First-principles data

Formula & Case & Functional & Remark & Result \\
\hline
gas-phase reaction [Hf(NH2)4]2 → 2 Hf(NH2)4 & - & a collision-limit estimate on ωB97M(2)//PBE0-D3(BJ) & not checked against measurements & log10(k∞,max/s⁻¹) at 200 °C 1.6; log10(k∞,max/s⁻¹) at 300 °C 5.0; log10(k∞,max/s⁻¹) at 400 °C 7.4 \\
the gas-phase reaction ScPh3 → ScPh2 + Ph & - & a collision-limit estimate on ωB97M(2)//PBE0-D3(BJ) & not checked against measurements & log10(k∞,max/s⁻¹) at 200 °C -18.8; log10(k∞,max/s⁻¹) at 300 °C -12.0; log10(k∞,max/s⁻¹) at 400 °C -7.2 \\
gas-phase reaction TaCl4(NiPr2) → TaCl4 + NiPr2 & - & a collision-limit estimate on r²SCAN-D4//PBE0-D3(BJ) & not checked against measurements & log10(k∞,max/s⁻¹) at 200 °C -11.8; log10(k∞,max/s⁻¹) at 300 °C -6.2; log10(k∞,max/s⁻¹) at 400 °C -2.4 \\
gas-phase reaction [GaCl2(SMe)]2 → 2 GaCl2(SMe) & - & a collision-limit estimate on ωB97M-V//PBE0-D3(BJ) & not checked against measurements & log10(k∞,max/s⁻¹) at 200 °C 3.1; log10(k∞,max/s⁻¹) at 300 °C 6.0; log10(k∞,max/s⁻¹) at 400 °C 8.0 \\
gas-phase reaction BH2(NHtBu) → BH2 + NHtBu & - & a collision-limit estimate on ωB97M-V//PBE0-D3(BJ) & not checked against measurements & log10(k∞,max/s⁻¹) at 200 °C -44.3; log10(k∞,max/s⁻¹) at 300 °C -33.2; log10(k∞,max/s⁻¹) at 400 °C -25.3 \\
gas-phase reaction GeCl3(OH) → GeCl3 + OH & - & a collision-limit estimate on PBE0-D3(BJ) & not checked against measurements & log10(k∞,max/s⁻¹) at 200 °C -25.2; log10(k∞,max/s⁻¹) at 300 °C -17.8; log10(k∞,max/s⁻¹) at 400 °C -12.5 \\
gas-phase reaction BCl2(OEt) → BCl2 + OEt & - & a collision-limit estimate on PBE0-D3(BJ) & not checked against measurements & log10(k∞,max/s⁻¹) at 200 °C -40.1; log10(k∞,max/s⁻¹) at 300 °C -29.6; log10(k∞,max/s⁻¹) at 400 °C -22.3 \\
gas-phase reaction Ni(CO)3(CNMe) → Ni(CO)3 + CNMe & CNMe: methyl isocyanide & a collision-limit estimate on PBE0-D3(BJ) & not checked against measurements & log10(k∞,max/s⁻¹) at 200 °C 3.6; log10(k∞,max/s⁻¹) at 300 °C 6.0; log10(k∞,max/s⁻¹) at 400 °C 7.6 \\
gas-phase reaction GaMe2(OSiH3) → GaMe2 + OSiH3 & - & a collision-limit estimate on ωB97M-V//PBE0-D3(BJ) & not checked against measurements & log10(k∞,max/s⁻¹) at 200 °C -34.0; log10(k∞,max/s⁻¹) at 300 °C -24.8; log10(k∞,max/s⁻¹) at 400 °C -18.4 \\
the gas-phase reaction Sn(NEtMe)4 → Sn(NEtMe)3 + NEtMe & - & a collision-limit estimate on ωB97M(2)//PBE0-D3(BJ) & not checked against measurements & log10(k∞,max/s⁻¹) at 200 °C -6.6; log10(k∞,max/s⁻¹) at 300 °C -1.9; log10(k∞,max/s⁻¹) at 400 °C 1.5 \\
the gas-phase reaction MoF3 → MoF2 + F & - & a collision-limit estimate on PBE0-D3(BJ) & not checked against measurements & log10(k∞,max/s⁻¹) at 200 °C -39.9; log10(k∞,max/s⁻¹) at 300 °C -29.9; log10(k∞,max/s⁻¹) at 400 °C -23.0 \\
the gas-phase reaction TeH(SH) → TeH + SH & - & a collision-limit estimate on CCSD(T)//PBE0-D3(BJ) & not checked against measurements; spin-orbit coupling is treated only roughly & log10(k∞,max/s⁻¹) at 200 °C -6.5; log10(k∞,max/s⁻¹) at 300 °C -2.6; log10(k∞,max/s⁻¹) at 400 °C 0.2 \\
gas-phase reaction Cr(C2H4)(CO)5 → Cr(C2H4)(CO)4 + CO & - & a collision-limit estimate on PBE0-D3(BJ) & not checked against measurements & log10(k∞,max/s⁻¹) at 200 °C 2.7; log10(k∞,max/s⁻¹) at 300 °C 5.4; log10(k∞,max/s⁻¹) at 400 °C 7.3 \\
gas-phase reaction La(iBu)3 → La(iBu)2 + iBu & - & a collision-limit estimate on ωB97M(2)//PBE0-D3(BJ) & not checked against measurements & log10(k∞,max/s⁻¹) at 200 °C -9.7; log10(k∞,max/s⁻¹) at 300 °C -4.2; log10(k∞,max/s⁻¹) at 400 °C -0.4 \\
gas-phase reaction SiCl2(AsH3) → SiCl2 + AsH3 & - & a collision-limit estimate on ωB97M-V//PBE0-D3(BJ) & not checked against measurements; at the collision or kT/h limit & log10(k∞,max/s⁻¹) at 200 °C 13.0 \\
the gas-phase reaction TeCl(OiPr) → TeCl + OiPr & - & a collision-limit estimate on CCSD(T)//PBE0-D3(BJ) & not checked against measurements; spin-orbit coupling is treated only roughly & log10(k∞,max/s⁻¹) at 200 °C -7.5; log10(k∞,max/s⁻¹) at 300 °C -3.0; log10(k∞,max/s⁻¹) at 400 °C 0.2 \\
gas-phase reaction CoCp(vtms)(CO) → CoCp(CO) + SiMe3(vinyl) & vtms: vinyltrimethylsilane & a collision-limit estimate on PBE0-D3(BJ) & not checked against measurements & log10(k∞,max/s⁻¹) at 200 °C 10.6; log10(k∞,max/s⁻¹) at 300 °C 12.4 \\
gas-phase reaction GaMe3(NH2Me) → GaMe3 + MeNH2 & - & a collision-limit estimate on PBE0-D3(BJ) & not checked against measurements & log10(k∞,max/s⁻¹) at 200 °C 9.6; log10(k∞,max/s⁻¹) at 300 °C 11.0; log10(k∞,max/s⁻¹) at 400 °C 12.0 \\
the gas-phase reaction SiMe3(NHSiMe3) → SiMe3 + NHSiMe3 & - & a collision-limit estimate on ωB97M-V//PBE0-D3(BJ) & not checked against measurements & log10(k∞,max/s⁻¹) at 200 °C -33.7; log10(k∞,max/s⁻¹) at 300 °C -24.3; log10(k∞,max/s⁻¹) at 400 °C -17.7 \\
gas-phase reaction GaCl2(SH) → GaCl2 + SH & - & a collision-limit estimate on ωB97M(2)//PBE0-D3(BJ) & not checked against measurements & log10(k∞,max/s⁻¹) at 200 °C -19.8; log10(k∞,max/s⁻¹) at 300 °C -13.3; log10(k∞,max/s⁻¹) at 400 °C -8.7 \\
gas-phase reaction Al(nBu)Cl2 → AlCl2 + nBu & - & a collision-limit estimate on PBE0-D3(BJ) & not checked against measurements & log10(k∞,max/s⁻¹) at 200 °C -15.5; log10(k∞,max/s⁻¹) at 300 °C -9.3; log10(k∞,max/s⁻¹) at 400 °C -4.9 \\
gas-phase reaction SiMe3(OH) → SiMe2(OH) + Me & - & a collision-limit estimate on ωB97M-V//PBE0-D3(BJ) & not checked against measurements & log10(k∞,max/s⁻¹) at 200 °C -25.2; log10(k∞,max/s⁻¹) at 300 °C -17.6; log10(k∞,max/s⁻¹) at 400 °C -12.2 \\
gas-phase reaction AgCl(py) → AgCl + pyridine & py: pyridine & a collision-limit estimate on CCSD(T)//PBE0-D3(BJ) & not checked against measurements & log10(k∞,max/s⁻¹) at 200 °C 2.1; log10(k∞,max/s⁻¹) at 300 °C 4.9; log10(k∞,max/s⁻¹) at 400 °C 6.8 \\
gas-phase reaction AlMe3(NHMe2) → AlMe3 + HNMe2 & - & a collision-limit estimate on ωB97M-V//PBE0-D3(BJ) & not checked against measurements & log10(k∞,max/s⁻¹) at 200 °C 6.0; log10(k∞,max/s⁻¹) at 300 °C 8.1; log10(k∞,max/s⁻¹) at 400 °C 9.6 \\